Calculated properties

According to hybrid DFT (HSE06), rhombohedral CsRb2Ag3As2 (R-3m) (under biaxial strain of -4.5% in the (0001) plane, other dimensions fixed) has a m_e* of 0.28 mₑ.
At the hybrid DFT (HSE06) level, tetragonal Y2BiN2 (I4/mmm) shows a density of states N(E) averaged over approximately E_F ± 0.2 eV of 0.794 states/eV per atom.